Computed values

wurtzite Al0.67Sc0.33N with Ga on 50% of the cation sites, stress-free, one quasi-random Ga24Sc16Al8N48 cell; GGA-PBEsol; static permittivity perpendicular to c (at fixed strain): 10.93; static permittivity along c (at fixed strain): 13.74
wurtzite AlN with Gd on 33.3% of the cation sites, (0001) film at +2% biaxial strain, one quasi-random Al32Gd16N48 cell; r2SCAN meta-GGA (remark: not checked against measurements); static permittivity perpendicular to c (at fixed strain): 11.28; static permittivity along c (at fixed strain): 14.96
Be and Ti co-doped wurtzite AlN (16.7% and 16.7% of cation sites, respectively), zero stress, one Al32Be8Ti8N48 special quasirandom structure (SQS); DFT-LDA; static permittivity perpendicular to c (at fixed strain): 10.53; static permittivity along c (at fixed strain): 14.78
Mg and Ge co-doped wurtzite GaN (4.17% and 4.17% of cation sites, respectively), zero stress, one Ga44Mg2Ge2N48 special quasirandom structure (SQS); GGA-PBEsol (remark: not checked against measurements); static permittivity perpendicular to c (at fixed strain): 10.12; static permittivity along c (at fixed strain): 11.19